First-principles data

Calculations on beta-sodium thioantimonate ([001], [110] shear strain component = +4.5%) with PBEsol (remark: doubtful) yield a longest center-to-vertex distance in the Na coordination polyhedron of 2.969 angstrom.

With r²SCAN, we obtain for NbTa5N3 in Cm, No. 8 (-2% (001) biaxial strain) (remark: doubtful) an energy difference ΔE with respect to the unstrained lattice of 16.68 meV/atom.